DFT results

Formula & Symmetry & System & Theory & Remark & Result \\
\hline
Au$_2$Si & P6$_3$/mmc & - & optB88-vdW & - & N(E) within ~0.2 eV of E$_F$ 0.273 states/eV per atom \\
Pb$_3$C$_2$Ge & P3m1 & - & DFT-LDA & - & N(E) within ~0.4 eV of E$_F$ 0.270 states/eV per atom \\
AuSrSi$_3$ & I4mm & - & revPBE+D3(BJ) & - & volume 18.7 Å³/atom \\
Mn3FeSi4 & R3 & +1% uniaxial strain along [0001] & GGA-PBE & - & lattice constant a 6.355 Å; unit cell dimension c 7.844 Å; theoretical density 6.046 g/cm^3; mean nearest-neighbor separation 2.279 Å; shortest Fe–neighbor distance in the first coordination shell 2.279 Å; maximum distance from Fe to its first-shell neighbors 2.769 Å \\
Ni3C & Pnma & +1.2% uniaxial strain along [001] & GGA-PBEsol & - & N(E) within ~0.4 eV of E$_F$ 0.685 states/eV per atom; ΔE vs. the undeformed cell 0.894 meV atom⁻¹; uniaxial stress σ (positive in tension) 2.743 GPa \\
GaInO$_3$ II & - & (0001) biaxial strain, ε = -2% & GGA-PBEsol & - & lowest optical phonon frequency at Γ (imaginary shown as negative) 80.27 cm^-1; relative permittivity ε$_r$ (electronic contribution, averaged over directions) 4.442; mean long-wavelength refractive index 2.108 \\
SnTi$_2$Pb$_3$O$_9$ & P4mm & (001) biaxial strain, ε$_∥$ = +1.5%, ε$_⊥$ = 0 & HSE & doubtful: it includes the strain energy of another functional's geometry & ΔE vs. the undeformed cell 6.617 meV atom⁻¹ \\
Sn$_4$CuAu$_3$ & Pmma & under uniaxial strain of +3% in the [001] direction & GGA-PBEsol & - & lattice constant a 5.432 Å; b 4.137 Å; unit cell dimension c 15.41 Å; theoretical density 10.83 g/cm^3; mean nearest-neighbor separation 2.741 Å; shortest Cu–neighbor distance in the first coordination shell 2.671 Å \\
ordered Ge$_{0.5}$Si$_{0.5}$O$_2$ & I$\bar{4}$m2 & lattice fixed to that of ZrSiO$_4$ & r²SCAN & doubtful & hole effective mass m$_h$* harmonically averaged over directions 5.284 m_0 \\
Mg$_3$Cs$_2$N$_2$S & P6/mmm & - & revPBE & - & electron effective mass m* 0.18 m_0 \\
ZnCdMgSe$_3$ & P3m1 & - & GGA-PBEsol & - & lattice constant a 4.160 Å; unit cell dimension c 10.23 Å; theoretical density 4.757 g/cm^3; mean nearest-neighbor separation 2.514 Å \\
GaYBN3 & P3m1 & - & r²SCAN & doubtful & formation energy per atom -0.48 eV/atom \\